DFT results

compound, space group, system, method, remark, E_surf [J/m²]
Mg2Zn3SeS4 (100), "I-4m2, no. 119", -, r²SCAN+rVV10, -, 0.7
Mg2ZnS3 (100), "Fdd2, no. 43", -, DFT (r2SCAN), -, 0.6
SrCa7Ta12O38 (01-12), "R3, no. 146", -, DFT (r2SCAN), -, 1.1
Mg4Zn12Te15Se (51-1), "Cm, no. 8", -, DFT (r2SCAN), -, 0.3
HfIn (100), "P4/mmm, no. 123", -, r²SCAN+rVV10, -, 1.8
Nb2In (110), "I4/mmm, no. 139", -, DFT (r2SCAN), -, 1.9
Sr4Ir6O19 (310), "I23, no. 197", -, DFT-PBEsol, -, 1.1
U2C2Se, P-3m1, (0001) surface, r²SCAN+rVV10, -, 1.3
Gd3SnO (310), "Pm-3m, no. 221", -, r²SCAN+rVV10, -, 1.2
Fe2Co3Si (10-13), "P-3m1, no. 164", -, DFT (r2SCAN), -, 2.6
Er3PdSn3 (113), "C2/m, no. 12", -, DFT (r2SCAN), -, 1.1
Ag2Ga2Te3S, C2, (001) surface, r²SCAN+rVV10, -, 0.5
Ag2BeSiS4 (112), "I-4, no. 82", -, r²SCAN+rVV10, -, 0.7
SrI2 (121), "Pbca, no. 61", -, DFT (r2SCAN), -, 0.2
Fe2NiB, Pnma, (021) surface, DFT (r2SCAN), -, 2.5
chalcopyrite BeSnAs2, I-42d, (114) surface, DFT (r2SCAN), may be polar, 0.9